Computed values

cubic AlCoLa4 (F-43m) was studied in r²SCAN, where its states at the Fermi level per eV per atom of its element (La 5d) equals 0.98, its states at the Fermi level per eV per atom of its element (La 4f) equals 0.11, its states at the Fermi level per eV per atom of its element (Co 3d) equals 0.65 and its states at the Fermi level per eV per atom of its element (Al 3p) equals 0.39.
orthorhombic Ag2Mg5Y (Immm) was studied in r²SCAN, where its states at the Fermi level per eV per atom of its element (Y 4d) equals 1.31 and its states at the Fermi level per eV per atom of its element (Ag 4d) equals 0.035.
Within r²SCAN, tetragonal Cd2BaGe2 (I4/mmm) is found to have a states at the Fermi level per eV per atom of its element (Ba 5d) of 0.21, a states at the Fermi level per eV per atom of its element (Cd 4d) of 0.007, a states at the Fermi level per eV per atom of its element (Ge 4s) of 0.028 and a states at the Fermi level per eV per atom of its element (Ge 4p) of 0.19.
tetragonal InTa2Ti2 (I4/mmm) was studied in r²SCAN, where its states at the Fermi level per eV per atom of its element (Ti 3d) equals 1.15, its states at the Fermi level per eV per atom of its element (Ta 5d) equals 0.71, its states at the Fermi level per eV per atom of its element (In 5s) equals 0.017 and its states at the Fermi level per eV per atom of its element (In 5p) equals 0.34.
orthorhombic CeAsS (Pnma) was studied in r²SCAN, where its states at the Fermi level per eV per atom of its element (Ce 5d) equals 0.022, its states at the Fermi level per eV per atom of its element (Ce 4f) equals 0.56, its states at the Fermi level per eV per atom of its element (As 4s) equals 0.005, its states at the Fermi level per eV per atom of its element (As 4p) equals 0.026 and its states at the Fermi level per eV per atom of its element (S 3p) equals 0.006.
NiPd14Cu (Amm2) was studied in r²SCAN, where its states at the Fermi level per eV per atom of its element (Ni 3d) equals 0.64, its states at the Fermi level per eV per atom of its element (Pd 4d) equals 0.99 and its states at the Fermi level per eV per atom of its element (Cu 3d) equals 0.27.
monoclinic In3MgLa3 (C2/m) was studied in r²SCAN, where its states at the Fermi level per eV per atom of its element (La 5d) equals 0.90, its states at the Fermi level per eV per atom of its element (La 4f) equals 0.065, its states at the Fermi level per eV per atom of its element (In 5s) equals 0.014 and its states at the Fermi level per eV per atom of its element (In 5p) equals 0.40.
Within r²SCAN, Sr2Pt3GeSi4 (P-4m2) is found to have a states at the Fermi level per eV per atom of its element (Sr 4d) of 0.37, a states at the Fermi level per eV per atom of its element (Pt 5d) of 0.20, a states at the Fermi level per eV per atom of its element (Ge 4s) of 0.11, a states at the Fermi level per eV per atom of its element (Ge 4p) of 0.20 and a states at the Fermi level per eV per atom of its element (Si 3p) of 0.38.
Within r²SCAN+rVV10, tetragonal La5GeTe4 (I4/m) is found to have a states at the Fermi level per eV per atom of its element (La 5d) of 0.78, a states at the Fermi level per eV per atom of its element (La 4f) of 0.15, a states at the Fermi level per eV per atom of its element (Ge 4s) of 0.003, a states at the Fermi level per eV per atom of its element (Ge 4p) of 0.14, a states at the Fermi level per eV per atom of its element (Te 5s) of 0.004 and a states at the Fermi level per eV per atom of its element (Te 5p) of 0.067.
Within r²SCAN, monoclinic IrCo5 (C2/m) is found to have a states at the Fermi level per eV per atom of its element (Co 3d) of 0.82 and a states at the Fermi level per eV per atom of its element (Ir 5d) of 0.58.
Within r²SCAN, rock-salt TmAs is found to have a states at the Fermi level per eV per atom of its element (Tm 5d) of 0.084, a states at the Fermi level per eV per atom of its element (As 4s) of 0.00 and a states at the Fermi level per eV per atom of its element (As 4p) of 0.072.
Within r²SCAN, orthorhombic Al2Au3Cu3 (Pmmm) is found to have a states at the Fermi level per eV per atom of its element (Cu 3d) of 0.098, a states at the Fermi level per eV per atom of its element (Au 5d) of 0.084 and a states at the Fermi level per eV per atom of its element (Al 3p) of 0.41.
Within r²SCAN, tetragonal In6ScLa (P4/mmm) is found to have a states at the Fermi level per eV per atom of its element (La 5d) of 0.56, a states at the Fermi level per eV per atom of its element (La 4f) of 0.17, a states at the Fermi level per eV per atom of its element (Sc 3d) of 0.87, a states at the Fermi level per eV per atom of its element (In 5s) of 0.11 and a states at the Fermi level per eV per atom of its element (In 5p) of 0.29.
LiEu2Pd4Si3 (P-4m2) was studied in r²SCAN, where its states at the Fermi level per eV per atom of its element (Eu 5d) equals 0.65, its states at the Fermi level per eV per atom of its element (Eu 4f) equals 1.04, its states at the Fermi level per eV per atom of its element (Pd 4d) equals 0.29 and its states at the Fermi level per eV per atom of its element (Si 3p) equals 0.70.
Within r²SCAN, rhombohedral SnGaPdSr (R3m) is found to have a states at the Fermi level per eV per atom of its element (Sr 4d) of 0.39, a states at the Fermi level per eV per atom of its element (Pd 4d) of 0.21, a states at the Fermi level per eV per atom of its element (Ga 4s) of 0.061, a states at the Fermi level per eV per atom of its element (Ga 4p) of 0.39, a states at the Fermi level per eV per atom of its element (Sn 5s) of 0.025 and a states at the Fermi level per eV per atom of its element (Sn 5p) of 0.51.
Within r²SCAN, tetragonal V2YGe2 (I4/mmm) is found to have a states at the Fermi level per eV per atom of its element (Y 4d) of 0.54, a states at the Fermi level per eV per atom of its element (V 3d) of 0.65, a states at the Fermi level per eV per atom of its element (Ge 4s) of 0.003 and a states at the Fermi level per eV per atom of its element (Ge 4p) of 0.065.
Within r²SCAN, hexagonal Zn3Cu2Hf3 (P-62m) is found to have a states at the Fermi level per eV per atom of its element (Hf 5d) of 1.46, a states at the Fermi level per eV per atom of its element (Cu 3d) of 0.23 and a states at the Fermi level per eV per atom of its element (Zn 3d) of 0.021.
monoclinic VTiSe4 (C2/m) was studied in r²SCAN+rVV10, where its states at the Fermi level per eV per atom of its element (Ti 3d) equals 0.20, its states at the Fermi level per eV per atom of its element (V 3d) equals 0.61 and its states at the Fermi level per eV per atom of its element (Se 4p) equals 0.19.
tetragonal Nb3Ge (I-4) was studied in r²SCAN, where its states at the Fermi level per eV per atom of its element (Nb 4d) equals 0.74, its states at the Fermi level per eV per atom of its element (Ge 4s) equals 0.018 and its states at the Fermi level per eV per atom of its element (Ge 4p) equals 0.10.
Fe4SnP12 (Im-3) was studied in r²SCAN, where its states at the Fermi level per eV per atom of its element (Fe 3d) equals 0.42, its states at the Fermi level per eV per atom of its element (Sn 5s) equals 0.044, its states at the Fermi level per eV per atom of its element (Sn 5p) equals 0.040 and its states at the Fermi level per eV per atom of its element (P 3p) equals 0.079.
orthorhombic ZnCu5Sc6 (Cmmm) was studied in r²SCAN, where its states at the Fermi level per eV per atom of its element (Sc 3d) equals 0.76, its states at the Fermi level per eV per atom of its element (Cu 3d) equals 0.097 and its states at the Fermi level per eV per atom of its element (Zn 3d) equals 0.014.
monoclinic Ga3AgMg6 (P21/m) was studied in r²SCAN, where its states at the Fermi level per eV per atom of its element (Ag 4d) equals 0.034, its states at the Fermi level per eV per atom of its element (Ga 4s) equals 0.10 and its states at the Fermi level per eV per atom of its element (Ga 4p) equals 0.44.
monoclinic MnIBr4 (C2/c) was studied in r²SCAN+U+rVV10, where its states at the Fermi level per eV per atom of its element (Mn 3d) equals 0.31, its states at the Fermi level per eV per atom of its element (I 5p) equals 0.53 and its states at the Fermi level per eV per atom of its element (Br 4p) equals 0.35.
Within r²SCAN, monoclinic YBa5O6 (C2/m) is found to have a states at the Fermi level per eV per atom of its element (Ba 5d) of 0.34, a states at the Fermi level per eV per atom of its element (Y 4d) of 0.083 and a states at the Fermi level per eV per atom of its element (O 2p) of 0.015.